With HSE06, we obtain for a Si dangling bond (backed by three C) with added SH near the interface of SiO2 on the polar faces of 4H-SiC (0.8 Å from the SiO2/4H-SiC(0001) Si-face interface (interface 1), on the 4H-SiC side) (remark: one site in one model; a lower structure may be missing; the passivant also bonds to other atoms; this method missed its lab check) a (+1/0) charge transition level above the VBM of 4H-SiC of 0.20 eV.